1. bare (111) slab of bixbyite-phase In₂O₃, Hf atom (bonded to 4 Cl, and to O of the surface) of intact adsorbed HfCl4, θ = 0.56 nm⁻²: r2SCAN+rVV10 (remark: partly dissociated, with a bond stretched by over 18%; at best metastable, as a reacted form is lower) minimum bond distance r_min(Hf–Cl) 2.32 Å, d_max(Hf–Cl) 2.88 Å, hafnium–oxygen bond distance to the surface 1.96 Å, height above the topmost non-hydrogen atom of the adsorbate-free surface 2.1 Å